Computed values

## GaAs/GaP$_{0.875}$As$_{0.125}$ on GaAs(001)
HSE06+SOC results
conduction-band edge of GaP0.875As0.125 above that of GaAs: 0.0836 eV
valence-band edge of GaAs above that of GaP0.875As0.125: 0.227 eV
calculated bandgap of GaAs: 1.30 eV
calculated bandgap of GaP0.875As0.125: 1.61 eV

## CdSe$_{0.625}$S$_{0.375}$/Cd$_{0.9375}$Hg$_{0.0625}$S on InP(001)
HSE06+SOC results
conduction-band edge of Cd0.9375Hg0.0625S above that of CdSe0.625S0.375: 0.00997 eV
valence-band edge of CdSe0.625S0.375 above that of Cd0.9375Hg0.0625S: 0.401 eV
calculated bandgap of CdSe0.625S0.375: 1.55 eV
calculated bandgap of Cd0.9375Hg0.0625S: 1.96 eV

## Ga$_{0.3125}$Al$_{0.6875}$Sb/Ga$_{0.125}$Al$_{0.875}$Sb on GaSb(001)
HSE06+SOC results
conduction-band edge of Ga0.125Al0.875Sb above that of Ga0.3125Al0.6875Sb: -0.0274 eV
valence-band edge of Ga0.3125Al0.6875Sb above that of Ga0.125Al0.875Sb: 0.0860 eV
calculated bandgap of Ga0.3125Al0.6875Sb: 1.34 eV
calculated bandgap of Ga0.125Al0.875Sb: 1.39 eV

## Mg$_{0.0625}$Cd$_{0.0625}$Zn$_{0.875}$O/ZnO on ZnO(10$\bar{1}$0)
HSE06+SOC results
conduction-band edge of ZnO above that of Mg$_{0.0625}$Cd$_{0.0625}$Zn$_{0.875}$O: 0.0715 eV
calculated bandgap of Mg$_{0.0625}$Cd$_{0.0625}$Zn$_{0.875}$O: 2.44 eV
calculated bandgap of ZnO: 2.47 eV

## GaSb/In$_{0.375}$Al$_{0.625}$As$_{0.6875}$Sb$_{0.3125}$ on In$_{0.375}$Al$_{0.625}$As$_{0.6875}$Sb$_{0.3125}$(001)
HSE06+SOC results
conduction-band edge of In$_{0.375}$Al$_{0.625}$As$_{0.6875}$Sb$_{0.3125}$ above that of GaSb: -0.140 eV
valence-band edge of GaSb above that of In$_{0.375}$Al$_{0.625}$As$_{0.6875}$Sb$_{0.3125}$: 0.754 eV
calculated bandgap of GaSb: 0.695 eV
calculated bandgap of In$_{0.375}$Al$_{0.625}$As$_{0.6875}$Sb$_{0.3125}$: 1.31 eV

## In0.0625Al0.625Ga0.3125N/GaN on GaN(0001)
HSE06+SOC results
conduction-band edge of GaN above that of In$_{0.0625}$Al$_{0.625}$Ga$_{0.3125}$N: -0.521 eV
calculated bandgap of In$_{0.0625}$Al$_{0.625}$Ga$_{0.3125}$N: 4.17 eV
calculated bandgap of GaN: 3.22 eV

## AlAs/GaAs on In$_{0.175}$Ga$_{0.825}$As(001)
HSE06+SOC results
conduction-band edge of GaAs above that of AlAs: -0.184 eV
valence-band edge of AlAs above that of GaAs: -0.601 eV
calculated bandgap of AlAs: 1.90 eV
calculated bandgap of GaAs: 1.11 eV
experiment: the interface of AlAs with GaAs: valence band offset = 0.45 eV (GaAs's edge is the higher, summary of experimental conduction and valence offsets); the interface of GaAs with AlAs: conduction band offset = 0.29 eV (AlAs's edge is the higher, 300 K)

## Ga$_{0.5}$Al$_{0.5}$As/Al$_{0.6875}$In$_{0.3125}$P on GaAs(001)
HSE06+SOC results
conduction-band edge of Al0.6875In0.3125P above that of Ga0.5Al0.5As: -0.387 eV
valence-band edge of Ga0.5Al0.5As above that of Al0.6875In0.3125P: 0.517 eV
calculated bandgap of Ga0.5Al0.5As: 1.96 eV
calculated bandgap of Al0.6875In0.3125P: 2.09 eV

## β-Ga$_{1.25}$Al$_{0.75}$O$_{3}$/β-In$_{0.5}$Al$_{1.5}$O$_{3}$ on β-Ga$_{2}$O$_{3}$(010)
a dielectric-dependent hybrid+SOC results
conduction-band edge of β-In0.5Al1.5O3 above that of β-Ga1.25Al0.75O3: 0.0424 eV
calculated bandgap of β-Ga1.25Al0.75O3: 5.78 eV
calculated bandgap of β-In0.5Al1.5O3: 6.08 eV

## InP/In$_{0.625}$Al$_{0.375}$As$_{0.5}$P$_{0.5}$ on InP(110)
HSE06+SOC results
conduction-band edge of In$_{0.625}$Al$_{0.375}$As$_{0.5}$P$_{0.5}$ above that of InP: 0.224 eV
valence-band edge of InP above that of In$_{0.625}$Al$_{0.375}$As$_{0.5}$P$_{0.5}$: -0.0795 eV
calculated bandgap of InP: 1.38 eV
calculated bandgap of In$_{0.625}$Al$_{0.375}$As$_{0.5}$P$_{0.5}$: 1.53 eV

## GaAs/Al$_{0.5625}$In$_{0.4375}$As on In$_{0.6875}$Ga$_{0.3125}$P(001)
HSE06+SOC results
conduction-band edge of Al0.5625In0.4375As above that of GaAs: 0.263 eV
valence-band edge of GaAs above that of Al0.5625In0.4375As: 0.304 eV
calculated bandgap of GaAs: 1.07 eV
calculated bandgap of Al0.5625In0.4375As: 1.64 eV

## AlSb0.75As0.25/Al0.125In0.875P on AlSb0.75As0.25(110)
HSE06+SOC results
conduction-band edge of Al0.125In0.875P above that of AlSb0.75As0.25: -0.872 eV
valence-band edge of AlSb0.75As0.25 above that of Al0.125In0.875P: 0.459 eV
calculated bandgap of AlSb0.75As0.25: 1.48 eV
calculated bandgap of Al0.125In0.875P: 1.06 eV

## Ga$_{0.4375}$In$_{0.5625}$P/Al$_{0.3125}$Ga$_{0.6875}$As$_{0.1875}$P$_{0.8125}$ on GaP$_{0.8125}$Sb$_{0.1875}$(001)
HSE06+SOC results
conduction-band edge of Al0.3125Ga0.6875As0.1875P0.8125 above that of Ga0.4375In0.5625P: -0.0385 eV
valence-band edge of Ga0.4375In0.5625P above that of Al0.3125Ga0.6875As0.1875P0.8125: 0.139 eV
calculated bandgap of Ga0.4375In0.5625P: 1.88 eV
calculated bandgap of Al$_{0.3125}$Ga$_{0.6875}$As$_{0.1875}$P$_{0.8125}$: 1.98 eV

## In0.125Ga0.875As/In0.25Al0.375Ga0.375As0.75P0.25 on GaAs(001)
HSE06+SOC results
conduction-band edge of In$_{0.25}$Al$_{0.375}$Ga$_{0.375}$As$_{0.75}$P$_{0.25}$ above that of In$_{0.125}$Ga$_{0.875}$As: 0.374 eV
valence-band edge of In$_{0.125}$Ga$_{0.875}$As above that of In$_{0.25}$Al$_{0.375}$Ga$_{0.375}$As$_{0.75}$P$_{0.25}$: 0.311 eV
calculated bandgap of In$_{0.125}$Ga$_{0.875}$As: 1.09 eV
calculated bandgap of In$_{0.25}$Al$_{0.375}$Ga$_{0.375}$As$_{0.75}$P$_{0.25}$: 1.77 eV

## Ge0.90625Sn0.09375/Si on Si0.25Ge0.75(001)
HSE06+SOC results
conduction-band edge of Si above that of Ge$_{0.90625}$Sn$_{0.09375}$: -0.661 eV
valence-band edge of Ge$_{0.90625}$Sn$_{0.09375}$ above that of Si: 0.860 eV
calculated bandgap of Ge$_{0.90625}$Sn$_{0.09375}$: 0.428 eV
calculated bandgap of Si: 0.627 eV

## PbZrO$_{3}$/Sr$_{0.5}$Ba$_{0.5}$ZrO$_{3}$ on PbZrO$_{3}$(001)
a dielectric-dependent hybrid+SOC results
remark: this method failed a lab check: barrier for electrons
conduction-band edge of Sr0.5Ba0.5ZrO3 above that of PbZrO3: 0.873 eV

## SrZr0.25Hf0.75O3/KNbO3 on KNbO3(001)
a dielectric-dependent hybrid+SOC results
remark: this method failed a lab check: barrier for electrons
conduction-band edge of KNbO$_{3}$ above that of SrZr$_{0.25}$Hf$_{0.75}$O$_{3}$: -2.88 eV

## Ga$_{0.6875}$Al$_{0.3125}$N/AlN on Al$_{0.4375}$Ga$_{0.5625}$N(0001)
HSE06+SOC results
conduction-band edge of AlN above that of Ga0.6875Al0.3125N: 1.02 eV
calculated bandgap of Ga0.6875Al0.3125N: 3.90 eV
calculated bandgap of AlN: 5.32 eV

## In$_{0.1875}$Al$_{0.375}$Ga$_{0.4375}$N/GaN on GaN(0001)
HSE06+SOC results
conduction-band edge of GaN above that of In$_{0.1875}$Al$_{0.375}$Ga$_{0.4375}$N: 0.0969 eV
calculated bandgap of In$_{0.1875}$Al$_{0.375}$Ga$_{0.4375}$N: 3.20 eV
calculated bandgap of GaN: 3.22 eV

## Si/Ge$_{0.375}$Si$_{0.625}$ on Si(110)
HSE06+SOC results
conduction-band edge of Ge0.375Si0.625 above that of Si: 0.0806 eV
valence-band edge of Si above that of Ge0.375Si0.625: -0.408 eV
calculated bandgap of Si: 1.12 eV
calculated bandgap of Ge0.375Si0.625: 0.795 eV

## InP/In$_{0.4375}$Al$_{0.5625}$As$_{0.3125}$P$_{0.1875}$Sb$_{0.5}$ on InP(001)
HSE06+SOC results
conduction-band edge of In$_{0.4375}$Al$_{0.5625}$As$_{0.3125}$P$_{0.1875}$Sb$_{0.5}$ above that of InP: 0.634 eV
valence-band edge of InP above that of In$_{0.4375}$Al$_{0.5625}$As$_{0.3125}$P$_{0.1875}$Sb$_{0.5}$: -0.723 eV
calculated bandgap of InP: 1.38 eV
calculated bandgap of In$_{0.4375}$Al$_{0.5625}$As$_{0.3125}$P$_{0.1875}$Sb$_{0.5}$: 1.30 eV

## AlSb0.4375As0.5625/Al0.625In0.375As on Al0.625In0.375As(110)
HSE06+SOC results
conduction-band edge of Al0.625In0.375As above that of AlSb0.4375As0.5625: -0.0133 eV
valence-band edge of AlSb0.4375As0.5625 above that of Al0.625In0.375As: 0.308 eV
calculated bandgap of AlSb0.4375As0.5625: 1.43 eV
calculated bandgap of Al0.625In0.375As: 1.73 eV

## GaSb/In0.1875Al0.8125As0.25Sb0.75 on GaSb(001)
HSE06+SOC results
conduction-band edge of In$_{0.1875}$Al$_{0.8125}$As$_{0.25}$Sb$_{0.75}$ above that of GaSb: 0.391 eV
valence-band edge of GaSb above that of In$_{0.1875}$Al$_{0.8125}$As$_{0.25}$Sb$_{0.75}$: 0.480 eV
calculated bandgap of GaSb: 0.589 eV
calculated bandgap of In$_{0.1875}$Al$_{0.8125}$As$_{0.25}$Sb$_{0.75}$: 1.46 eV

## Ge/In0.3125Al0.6875As0.375P0.625 on GaAs(110)
HSE06+SOC results
remark: this method failed a lab check: barrier for electrons
conduction-band edge of In$_{0.3125}$Al$_{0.6875}$As$_{0.375}$P$_{0.625}$ above that of Ge: 0.0565 eV

## Ga$_{0.375}$Al$_{0.625}$As/In$_{0.1875}$Ga$_{0.8125}$As$_{0.5625}$P$_{0.4375}$ on GaAs(001)
HSE06+SOC results
conduction-band edge of In0.1875Ga0.8125As0.5625P0.4375 above that of Ga0.375Al0.625As: -0.247 eV
valence-band edge of Ga0.375Al0.625As above that of In0.1875Ga0.8125As0.5625P0.4375: -0.185 eV
calculated bandgap of Ga0.375Al0.625As: 1.95 eV
calculated bandgap of In$_{0.1875}$Ga$_{0.8125}$As$_{0.5625}$P$_{0.4375}$: 1.52 eV

## ZnS/Cd$_{0.625}$Zn$_{0.375}$S on ZnS$_{0.5}$Se$_{0.5}$(001)
HSE06+SOC results
conduction-band edge of Cd0.625Zn0.375S above that of ZnS: -0.816 eV
valence-band edge of ZnS above that of Cd0.625Zn0.375S: 0.0271 eV
calculated bandgap of ZnS: 3.18 eV
calculated bandgap of Cd0.625Zn0.375S: 2.39 eV

## Al$_{0.25}$In$_{0.75}$Sb/InSb on InSb(001)
HSE06+SOC results
conduction-band edge of InSb above that of Al0.25In0.75Sb: -0.256 eV
valence-band edge of Al0.25In0.75Sb above that of InSb: -0.0534 eV
calculated bandgap of Al0.25In0.75Sb: 0.387 eV
calculated bandgap of InSb: 0.0771 eV

## ZnSe/Cd$_{0.3125}$Mg$_{0.6875}$S$_{0.9375}$Se$_{0.0625}$ on ZnSe(001)
HSE06+SOC results
conduction-band edge of Cd$_{0.3125}$Mg$_{0.6875}$S$_{0.9375}$Se$_{0.0625}$ above that of ZnSe: 0.0129 eV
valence-band edge of ZnSe above that of Cd$_{0.3125}$Mg$_{0.6875}$S$_{0.9375}$Se$_{0.0625}$: 1.09 eV
calculated bandgap of ZnSe: 2.32 eV
calculated bandgap of Cd$_{0.3125}$Mg$_{0.6875}$S$_{0.9375}$Se$_{0.0625}$: 3.43 eV

## In$_{0.1875}$Al$_{0.75}$Ga$_{0.0625}$As$_{0.1875}$P$_{0.8125}$/GaP$_{0.1875}$As$_{0.8125}$ on GaAs(001)
HSE06+SOC results
conduction-band edge of GaP0.1875As0.8125 above that of In0.1875Al0.75Ga0.0625As0.1875P0.8125: 0.152 eV
valence-band edge of In0.1875Al0.75Ga0.0625As0.1875P0.8125 above that of GaP0.1875As0.8125: -0.705 eV
calculated bandgap of In$_{0.1875}$Al$_{0.75}$Ga$_{0.0625}$As$_{0.1875}$P$_{0.8125}$: 2.01 eV
calculated bandgap of GaP0.1875As0.8125: 1.46 eV

## Ga$_{0.875}$In$_{0.125}$As/Ga$_{0.75}$In$_{0.25}$As on GaAs(001)
HSE06+SOC results
conduction-band edge of Ga0.75In0.25As above that of Ga0.875In0.125As: -0.0918 eV
valence-band edge of Ga0.875In0.125As above that of Ga0.75In0.25As: -0.0478 eV
calculated bandgap of Ga0.875In0.125As: 1.09 eV
calculated bandgap of Ga0.75In0.25As: 0.950 eV

## In0.375Al0.4375Ga0.1875As/GaAs0.625Sb0.375 on InP(001)
HSE06+SOC results
conduction-band edge of GaAs$_{0.625}$Sb$_{0.375}$ above that of In$_{0.375}$Al$_{0.4375}$Ga$_{0.1875}$As: -0.0750 eV
valence-band edge of In$_{0.375}$Al$_{0.4375}$Ga$_{0.1875}$As above that of GaAs$_{0.625}$Sb$_{0.375}$: -0.564 eV
calculated bandgap of In$_{0.375}$Al$_{0.4375}$Ga$_{0.1875}$As: 1.28 eV
calculated bandgap of GaAs$_{0.625}$Sb$_{0.375}$: 0.637 eV

## Ga0.6875In0.3125As/In0.75Al0.125Ga0.125As0.0625P0.9375 on Ga0.6875In0.3125As(001)
HSE06+SOC results
conduction-band edge of In0.75Al0.125Ga0.125As0.0625P0.9375 above that of Ga0.6875In0.3125As: 0.395 eV
valence-band edge of Ga0.6875In0.3125As above that of In0.75Al0.125Ga0.125As0.0625P0.9375: 0.481 eV
calculated bandgap of Ga0.6875In0.3125As: 0.793 eV
calculated bandgap of In$_{0.75}$Al$_{0.125}$Ga$_{0.125}$As$_{0.0625}$P$_{0.9375}$: 1.67 eV